First-principles data

r2SCAN+rVV10 run on O-precovered Ru(0001) (0.25 ML, hcp sites, 2×2), surface Ru atom (bonded to H and 9 Ru; 1.2 Å below the adsorbate-free surface's top heavy atom) beside intact adsorbed SiMe3(NMe2), adsorbed at an areal density of 0.99/nm² finished: bond length Ru-H = 2.05 Å, shortest bond length Ru-Ru = 2.57 Å, longest bond length Ru-Ru = 2.73 Å
r2SCAN+rVV10 run on bare RuAl(110), surface Ru atom (bonded to H, 6 Al and 4 Ru, and to C of the adsorbate; 0.1 Å above the adsorbate-free surface's top heavy atom) beside reacted SiMe3(OMe) (split into C3H9OSi (on Al and Ru) and CH3 (on Al and Ru)), coverage 1.00 per nm² (remark: other products may be lower) finished: bond length Ru-H = 2.06 Å, shortest bond length Ru-Al = 2.55 Å, longest bond length Ru-Al = 2.65 Å, shortest bond length Ru-Ru = 2.95 Å, longest bond length Ru-Ru = 3.04 Å, bond length Ru-C (to the adsorbate) = 2.29 Å